First-principles data

r²SCAN+rVV10 predicts that PbBi2Po2S2 in R-3m (at 300 K) has a median mean free path of heat carriers of 18 nm, a median group velocity of heat-carrying phonons of 1.2 km s⁻¹ and a median lifetime of heat-carrying phonons of 15 ps.

r²SCAN+rVV10 predicts that SrAl2Te4 in P4/nbm, no. 125 has an average volume per atom of 33.0 Å^3/atom.

r2SCAN predicts that MgInGaSe4 in I-4, no. 82 (remark: signs depend on the cell's orientation) has a second-order non-linear optical coefficient d14 of 27.8 pm/V and a second-order non-linear optical coefficient d31 of -8.33 pm/V.

PBEsol with spin–orbit coupling predicts that BaCuIn2Sn in I4mm, no. 107 has a bulk resistivity at room temperature of 21.0 micro-ohm cm.

r2SCAN gives ZrTi2Pt4Sb4 in I-42m, no. 121 a highest infrared-active longitudinal optical mode frequency of 265 cm⁻¹.

r2SCAN gives Y2S3 in Pnma, no. 62 (at 600 kelvin) a lattice thermal conductivity along the a axis of 1.6 W m⁻¹ K⁻¹, a κ_L,b of 2.4 W m⁻¹ K⁻¹ and a lattice thermal conductivity along the c axis of 1.7 W m⁻¹ K⁻¹.

r2SCAN predicts that Sc5Ge3 in P63/mcm has a thermal expansion coefficient along the a axis at 300 K of 8.7 ×10⁻⁶ K⁻¹, a linear thermal expansion coefficient α_b at 300 K of 8.7 ×10⁻⁶ K⁻¹ and a linear thermal expansion coefficient along the c axis at 300 K of 14.8 ×10⁻⁶ K⁻¹.

r²SCAN+rVV10 predicts that Ba2SiS4 in P2_1/m, no. 11 has an energy above the convex hull of 0.0 meV/atom, an E_coh of 5.00 eV atom⁻¹ and a mass per unit volume of 3.84 g/cc. When Ba2SiS4 (orthorhombic, Pnma) is measured, the density is 3.88 g/cm³ (direct density measurement).

r2SCAN gives KB3H8 in P21/m an electronic dielectric constant of 2.50, an ionic dielectric constant ε_ion of 2.79, a refractive index n of 1.58, an optical anisotropy Δn of 0.077, an optical reflectivity at photon energies below E_g of 0.051 and an α_el of 9.38 Å³ per formula unit.

HSE06 with spin–orbit coupling gives n-type carriers in MgAl2Te3Se in P1, no. 1 a Seebeck coefficient S at T = 900 K and doping concentration 1e+18 cm⁻³ of -625 μV/K, a Seebeck coefficient S at T = 900 K and doping concentration 1e+19 cm⁻³ of -429 μV/K, a Seebeck coefficient S at T = 900 K and doping concentration 1e+20 cm⁻³ of -254 μV/K and a Seebeck coefficient S at T = 900 K and doping concentration 1e+21 cm⁻³ of -120 μV/K.

r²SCAN+rVV10 gives rhombohedral YOCl an energy above the convex hull of 0.0 meV/atom, an E_coh of 6.34 eV atom⁻¹ and a mass per unit volume of 4.05 g/cc.

r2SCAN gives FeB-type ZrGe a S11 at 0 K of 6.63 1/TPa, a S22 at 0 K of 6.84 1/TPa, a S33 at 0 K of 4.41 1/TPa, a S12 at 0 K of -2.99 1/TPa, a S13 at 0 K of -0.97 1/TPa and a S23 at 0 K of -1.10 1/TPa.

r2SCAN gives Mg2RuH6 in Fm-3m, no. 225 (remark: has imaginary modes) an electronic dielectric constant of 4.82, a refractive index n of 2.19, an optical anisotropy Δn of 0.000, an optical reflectivity at photon energies below E_g of 0.140, an α_el of 9.63 Å³ per formula unit and a highest infrared-active longitudinal optical mode frequency of 1841 cm⁻¹.

r2SCAN predicts that Zr6CoAs2 in P-62m has a superconducting transition temperature for μ* = 0.10 of 2.5 K and a superconducting transition temperature for μ* = 0.16 of 0.82 K.

r²SCAN+U and PBEsol+U predicts that Co2Mn3O8 in Pmn2_1, no. 31 has a highest infrared-active longitudinal optical mode frequency of 721 cm⁻¹.

r²SCAN+rVV10 gives In2TeSe2 in C2/m, no. 12 (at 300 kelvin) an upper cut-off frequency enclosing 50% of the integrated spectral thermal conductivity κ(ω) for 100 nm grains of 41 cm⁻¹ and an upper cut-off frequency enclosing 90% of the integrated spectral thermal conductivity κ(ω) for 100 nm grains of 80 cm⁻¹.